First-principles data

compound; symmetry; theory; result
InSBr; P3m1; r2SCAN+rVV10 shifted to the HSE06 gap; "static refractive index n(0) 2.27; electronic dielectric constant 5.17; 589 nm refractive index 2.38; optical birefringence (λ → ∞) 0.082; birefringence at 589 nm 0.087; Abbe number 15"
skutterudite IrP3; Im-3; r2SCAN shifted to the HSE06 gap; "static refractive index n(0) 3.46; electronic dielectric constant 12.0; 589 nm refractive index 3.84; photon energy hν at the 1 per micron onset of direct absorption 2.04 eV; computed absorption onset energy minus bandgap 1.32 eV; photon energy hν at the 10 per micron onset of direct absorption 3.00 eV"
monoclinic C6H4S4; P2_1/c, no. 14; r2SCAN+rVV10 shifted to the HSE06 gap; "static refractive index n(0) 2.08; electronic dielectric constant 4.32; 589 nm refractive index 2.24; optical birefringence (λ → ∞) 0.426; birefringence at 589 nm 0.542; photon energy hν at the 1 per micron onset of direct absorption 2.39 eV"
monoclinic CsInF4·2H2O; C2/c, no. 15; r2SCAN shifted to the HSE06 gap; "static refractive index n(0) 1.46; electronic dielectric constant 2.12; 589 nm refractive index 1.47; optical birefringence (λ → ∞) 0.019; birefringence at 589 nm 0.019; Abbe number 83"